Computed values

We ran GW (G₀W₀@PBE) on zinc silicon nitride (ZnSiN$_2$) [No. 156] and found that its calculated bandgap energy is 1.55 eV.